Computed values

vacuum-separated HfO2 (001) slab containing 6 cation planes and constructed from the non-centrosymmetric orthorhombic structure (space group Pca2_1), polar axis c, in-plane lattice relaxed, with areas as cut, with 1 × (OH⁻ added on the positive face and H⁺ added on the negative face) per 26 Å² cell / r²SCAN+rVV10 (remark: not checked against measurements) / polar displacement in the film's middle as a share of the bulk's (along the bulk's direction): 109 % / polar displacement of the cations relative to the anions in the film's middle (in-plane magnitude): 0.005 Å / polar displacement of the cations relative to the anions in the film's middle (toward the positive face): 0.315 Å
vacuum-separated Hf0.5Zr0.5O2 (111) slab containing 4 cation planes and constructed from the non-centrosymmetric orthorhombic structure (space group Pca2_1), c-axis polarization, alternating hafnium and zirconium planes, uptake of 1 OH⁻ per 45 Å² on the positive face and as many H⁺ on the negative face / r²SCAN+rVV10 (remark: not checked against measurements) / polar displacement in the film's middle as a share of the bulk's (along the bulk's direction): 107 % / polar displacement of the cations relative to the anions in the film's middle (in-plane magnitude): 0.248 Å / polar displacement of the cations relative to the anions in the film's middle (toward the positive face): 0.186 Å
vacuum-separated ZrO2 (111) slab containing 5 cation planes and constructed from the non-centrosymmetric orthorhombic structure (space group Pca2_1), c is the polar axis, positive surface N-doped and negative surface F-doped, each on 1 of its O sites per 46 Å² cell / r²SCAN+rVV10 (remark: not checked against measurements) / polar displacement in the film's middle as a share of the bulk's (along the bulk's direction): 100 % / polar displacement of the cations relative to the anions in the film's middle (in-plane magnitude): 0.227 Å / polar displacement of the cations relative to the anions in the film's middle (toward the positive face): 0.181 Å